According to r²SCAN, C_i in yttrium aluminum garnet (Y3Al5O12) (remark: this charge state isn't settled) has a Bader charge of the C atom in charge state 0 of -0.31 e. At the r²SCAN level, the γ-line for a rigid shift of 1/3[-1-123] on the (11-22) plane of B1 N1 in P63mc, No. 186 (between atomic planes 0.82 Å apart) (remark: not checked against measurements) shows a γ_usf, relaxed parallel as well as perpendicular to the slip plane of 6494 mJ/m² and a fraction of the full slip at which the generalized stacking fault energy peaks, also relaxed laterally of 0.72. According to rev-vdW-DF2//r²SCAN+rVV10, the reaction [C6H6N]* + Ru(cymene)(chd) → [C6H6N]Ru(cymene)* + chd (Ru(cymene)(chd) = (1,3-cyclohexadiene)(p-cymene)ruthenium) at a full inhibitor layer of aniline (bound by aniline → C6H6N* + ½ H2; 1.9 per nm²) on bare Ru(0001) (1.57 nm² cell) (remark: not checked against measurements; from a constrained structure, not a true saddle) has a transition-state level, with the zero of energy at the separated reactants of 1.43 eV and an energy barrier with respect to the adsorbed state of 2.42 eV. According to ωB97M(2)//PBE0-D3(BJ), the gas-phase reaction CH3CH(CH3)CHC(CH3)CH3 → CH3C(CH3)CC(CH3)CH3 + H2 (remark: not checked against measurements) has a reaction enthalpy ΔrH at T = 298 K of 161.6 kJ/mol. According to optB88-vdW on rev-vdW-DF2 geometries, an ordered monolayer of the thiol C11H24S (R-SH → RS* + ½ H2, R = undecyl) on Pt(111) (clean surface) (3.75 molecules per nm², 1 per cell) (remark: this kind of calculation missed its lab check; such changes were mostly too negative; noisy by about 0.05 eV) has a WF shift vs. uncoated substrate of -2.04 eV. According to HSE06 (partly with r²SCAN force constants) + T-matrix and Boltzmann transport, Pt_Zn in Ga1 In1 O4 Zn1 in R3m, No. 160 (ordered model, charge +2, 2 unpaired electrons, no free-carrier scattering, 1e20 defects/cm³, averaged over directions) (remark: the same calculation in r2SCAN missed its lab check on dopants that give free carriers; the defect's scattering is probably a little low; leaves out scattering by the defect's spin or reorientation; the real, disordered material conducts heat much less well) has a phononic thermal conductivity kph at 200 K of 23.0 W/m-K, a phononic thermal conductivity kph at 400 K of 12.0 W/m-K and a phononic thermal conductivity kph at 600 K of 8.32 W/m-K. At the PBE0-D3(BJ)//ωB97X-D3(BJ) level, the product complex of the gas-phase reaction Si(CH3)3(OCH3) + Si(OH)(OSiH3)3 → Si(CH3)3(OSi(OSiH3)3) + CH3OH (singlet; second reactant: a molecular model of a lone silanol; surface modeled: silica) (remark: not checked against measurements) shows an enthalpy relative to the separated reactants at 298 K of -56.4 kJ/mol. At the RPBE//rev-vdW-DF2 level, CH3OH_ads on molybdenum (110) (remark: the same calculation in rev-vdW-DF2 missed its lab check) shows an adsorbate binding energy (negative = attractive) of -0.27 eV and a ΔEf (vs. CH4(g), H2O(g), H2(g)) of 1.01 eV.